formula, symmetry, theory, remark, result
L10 PdPt, P4/mmm, rSCAN, "doubtful: the average over energy may be far from the value at the Fermi level itself, and can even change the other way", density of states N(E) averaged over approximately EF ± 0.4 eV 1.494 states/eV per atom
hcp Li, -, LDA, -, density of states N(E) averaged over approximately EF ± 0.4 eV 0.470 states/eV per atom
Sc4S3N, Pm-3m, LDA, -, density of states N(E) averaged over approximately EF ± 0.4 eV 0.369 states/eV per atom; highest Γ-point phonon frequency of the simulation cell 415.4 cm⁻¹
Sn₃WO₈, Immm, PBEsol, -, density of states N(E) averaged over approximately EF ± 0.4 eV 0.228 states/eV per atom; modulus of rigidity (Hill average) 80.74 GPa; Young's modulus E in the Hill approximation 207.7 GPa; highest Γ-point phonon frequency of the simulation cell 676.4 cm⁻¹; Poisson's ratio νH in the Hill approximation 0.286; isotropic aggregate VP 5.990 km s⁻¹